Computed values

Ti2Ge3Si in C2221 | r2SCAN meta-GGA | mean on site force constant (Ti): 180 N/m | mean on site force constant (Ge): 128 N/m | mean on site force constant (Si): 117 N/m